DFT results

| Formula | Symmetry | Functional | Remark | Energy relative to the Pna21 order [meV/atom] |
|---|---|---|---|---|
| BeZnTe2 | Cm | AM05 | doubtful: it includes the strain energy of another functional's geometry | 23.67 |